crystal; space group; case; method; remark; surface energy [J/m²]
Ga₂PdY; Cmcm, orthorhombic; (010) slab, thickness t = 5.0 Å; HSE06; doubtful: it includes the strain energy of another functional's geometry; 1.26
Sc3Ru2Ni; P4/mmm; (110) surface, 6.7 Å film; HSE06; doubtful: it includes the strain energy of another functional's geometry; 2.07
Cu₂PtFe; I4̄m2, tetragonal; (100) slab, thickness t = 7.4 Å; HSE03; doubtful: it includes the strain energy of another functional's geometry; 1.64
ScPtNiGa; P-6m2; (11-20) surface, 4.1 Å film; PBEsol; -; 1.66